Computed values

| Crystal | Space group | Theory | Remark | Formation energy from the elements [eV per atom] |
|---|---|---|---|---|
| NiCoSi₄ | R3̄m | MACE-MPA-0 (machine-learned potential) | - | -0.44 |
| Ta₂NbN₃ | P6̄2m | DFT-PBE | doubtful: it includes the strain energy of another functional's geometry | -1.30 |
| Ga₃AlSb₄ | Cm | DFT-PBE | - | -0.16 |
| Ga3Al3P2As4 | P3m1 | DFT (r2SCAN) | doubtful: it includes the strain energy of another functional's geometry | -0.56 |
| TiWNi₄ | C2/m | PET-OMat-S (machine-learned potential) | - | -0.25 |
| Cd₄Se₃S | P4̄3m | DFT-PBE | - | -0.63 |
| Mo₂SSe₃ | C2/m | r²SCAN+rVV10 | doubtful: it includes the strain energy of another functional's geometry | -0.82 |
| Al₂CS | R3m | PBEsol+D3(BJ) | doubtful: it includes the strain energy of another functional's geometry | -0.47 |